First-principles data

1. α-cristobalite SiO$_2$(101) slab bearing 4.9 single silanols (≡Si-OH) per square nanometer of surface, band of the skeletal bend at CH bonded to two C and Hf (the 2nd highest in wavenumber of 3 such; 2 modes per cell) at the reacting site after the step O-H* + Hf(MeCp)2Me(OMe) → O-Hf(MeCp)2Me* + MeOH, lateral cell size 1.6 nm²: r²SCAN+rVV10 (remark: not checked against measurements; the product may have lower forms) infrared intensity (per cell, field normal to the surface) 0.1 km/mol